DFT results

CaY3Sb4 [P2/c] was studied in r²SCAN+rVV10, where its density of states at the Fermi energy equals 0.33 per eV per atom.

cobalt(II) hydroxide (Co(OH)2) [#12] was studied in r²SCAN+U+rVV10, where its hole density-of-states effective mass equals 3.4 m0, its valence band effective density of states Nv at 300 K equals 1.6e+20 cm⁻³ and its splitting between the top valence band and the next same-spin band equals 0.13 eV.